{"compound": "F-adsorbed HfN(100) (θ = 7.4 F/nm², initially adsorbate-free surface)", "system": "surface area of 0.81 nm² per cell", "method": "r²SCAN+rVV10", "remark": "from a provisional projection; r2SCAN+rVV10's magnetism here may be an artefact", "mean ICOHP of the intact back bonds to N before the modification (surface Hf bonded to 1 F of the added atoms) [eV]": -4.08, "mean ICOHP of the intact back bonds to N after the modification (surface Hf bonded to 1 F of the added atoms) [eV]": -3.55}
{"compound": "initially bare ZrN(100), after replacing 1.2 N per nm² by 3 F each", "system": "surface area of 0.84 nm² per cell", "method": "r²SCAN+rVV10", "remark": "from a provisional projection", "mean ICOHP of the intact back bonds to N before the modification (surface Zr bonded to 1 F of the added atoms) [eV]": -3.71, "mean ICOHP of the intact back bonds to N after the modification (surface Zr bonded to 1 F of the added atoms) [eV]": -3.47}